Calculated properties

At the rev-vdW-DF2 level, a single I-for-Si substitution 0.3 Å under the mixed Ni–Si termination of NiSi(111) (axis convention b < a < c, I relaxes away from the substitutional site) shows a vertical offset of I above the highest atoms of the clean substrate of 1.11 Å, an I off-centering distance of 1.42 Å, a r(I–nearest Ni) of 2.52 Å, a Bader charge of the iodine atom of -0.20 e and a maximum displacement of the host atoms of 0.14 Å.

At the rev-vdW-DF2 level, the dissociation step *Al(CH2CHCH2)(C2H5)2 → *Al(C2H5)2 + *CH2CHCH2 on the (110) facet of IrAl terminated by both Al and Ir shows a length of the breaking Al-C bond in the transition state of 2.96 Å, a ν_imag of the transition state (magnitude, slab frozen) of 142 cm⁻¹, a total net Bader charge of the adsorbed species in the TS geometry of 0.27 e and a ZPE correction to the forward barrier of -0.04 eV.

At the DFT-PBEsol level, LaGaBi2 (space group #191) (r2SCAN-relaxed structure) (remark: without dispersion, so weakly bound layers or chains may lie too far apart) shows a specific Sharvin conductance, (0001) plane of 0.325 ×10¹⁵ S/m², a specific Sharvin conductance, (10-10) plane of 0.178 ×10¹⁵ S/m², a specific Sharvin conductance, (11-20) plane of 0.178 ×10¹⁵ S/m² and a specific Sharvin conductance, (10-11) plane of 0.309 ×10¹⁵ S/m².

According to HSE06 ΔSCF on r2SCAN+rVV10 geometries, an N atom (in C8H26N4Zr; bonded to H, 2 C and Zr; donating an H bond to O; one of 2 alike) of reacted Zr(NMe2)4 (turned into C8H26N4Zr (with H2 from the slab, on O)) on 4H-SiC(0001):OH (all top Si atoms singly terminated) (surface coverage 1.02 nm⁻²) (remark: its lab check passed, but had no case like this; an idealized termination; other products may be lower) has a binding energy E_b of the nitrogen 1s level with respect to the vacuum level of the surface without adsorbates (calibrated to one measured line) of 403.93 eV.

At the HSE06 ΔSCF on r2SCAN geometries level, Al on C's site next to O on C's site in C (space group Fd-3m) (charge -1, atom: O with 2 C at 1.40 Å and 1 Al at 1.67 Å, part of the defect) (remark: such values missed their lab check) shows an O 1s core-level binding energy shift relative to interstitial O in charge state 0 of 0.47 eV.

At the r2SCAN+rVV10 level, one Ne atom in glassy Al2O3 (saddle-point configuration at one amorphous cell's Al4O4 ring bottleneck, nearest atom 1.62 Å from the center in the gas-free matrix, minimum penetrant–matrix distance Ne–O 2.19 Å) (remark: a learned potential made the glass; bonds of the glass change) shows a highest harmonic frequency of the guest (host atoms fixed) of 470 cm⁻¹ and a 2nd highest harmonic frequency from the guest-only partial Hessian of 290 cm⁻¹.

At the transition-state theory on optB88-vdW//r2SCAN+rVV10 level, the reaction MoO2Br2 → MoO2Br* + Br* on non-crystalline HfO2 with 6.7 surface OH groups per square nanometer (surface cell area 1.19 nm², p = 10 Pa) (remark: r2SCAN+rVV10 missed its lab check on sticking probabilities; a lower path may exist; one patch of a glass that a learned potential made; other bonds change too; the product can fall back, so it assumes a further step that takes 1 s; the saddle may be that of another motion; with estimated vibrations) shows a log10(net TOF / s⁻¹) at 150 °C, without competing reactions of -1.9, a log10(net TOF / s⁻¹) at 250 °C, without competing reactions of -1.4, a log10(net TOF / s⁻¹) at 350 °C, without competing reactions of -2.1 and a log10(net TOF / s⁻¹) at 450 °C, without competing reactions of -3.6.

According to RPBE, the tantalum monovacancy on the mixed silicon–tantalum termination of CuAl2-type Ta2Si(101) (without reconstruction, thermodynamically most stable termination) (remark: the same calculation in r2SCAN missed its lab check on pure metals' adatoms; a lower path may exist; uses lower magnetic states in which it wasn't relaxed; this ideal face wouldn't be stable in equilibrium) has a migration barrier across [-1-11] of 3.18 eV.